Computed values

[HSE] BiInBr6, 2D form: calculated E_g (direct) = 4.069 eV
[HSE03] ScGa3Al2N6 [P3m1, no. 156], pressurized to 2 GPa: calculated E_g (direct) = 3.571 eV
[GGA-PBEsol] BaSrHfTiO6 [I-4, no. 82]: calculated E_g (direct) = 2.507 eV
[r²SCAN] molybdenum ditelluride, 2D form, uniaxial strain of -1.6% in the sheet plane, transverse to the shortest primitive vector: calculated E_g (direct) = 1.181 eV